Computed values

We ran DFT (r2SCAN) on interstitial N at the metastable form of the coincidence interface of Al-terminated θ-CuAl2(001) with Ta-terminated WC-type TaN(0001) (minimum-energy site, areal solute density 1/1.08 nm⁻², commensurate 3:15 surface cells, θ = 15°, ε(TaN) = 0.1%, -3.7%) (remark: an idealized interface, with no sites tried inside the TaN; the clean interface may be only metastable) and found that its shortest N-Al distance from the solute is 1.88 Å, its Bader charge of the N solute is -2.55 e and its Voronoi volume of the N solute is 10.8 Å³.